At the CAM-B3LYP level, monoclinic SrCa₂V₂O₈ (C2/m) (remark: doubtful: it includes the strain energy of another functional's geometry) shows a mixing enthalpy with respect to C2/m Ca₃V₂O₈ and C2/m Sr₃V₂O₈ of 3.286 meV atom⁻¹.